Simulation summary

Formula  Case  Functional  Remark  Al 2p3/2 XPS binding energy referred to the vacuum level of the surface before adsorption and calibrated to a single measured peak [eV]
clean α-Al2O3(0001)  surface Al atom (bonded to 3 O, and to F of the adsorbate; 0.3 Å above the adsorbate-free surface's top heavy atom) beside intact adsorbed XeF2, coverage = 0.73/nm2  PBEsol ΔSCF on r2SCAN+rVV10 geometries  its lab check passed, but had no case like this; its calibration, in a metal, may not carry over; at best metastable, as a reacted form is lower  78.44